First-principles data

[r²SCAN] TlAsP2S6 (space group P2_1, #4): volume = 25.4 Å³ per atom
[GGA-PBEsol] Li9BiSb2 (space group Immm, #71), +0.75% biaxial strain in the (001) plane: lowest optical phonon at the zone centre (negative if imaginary) = 40.67 cm⁻¹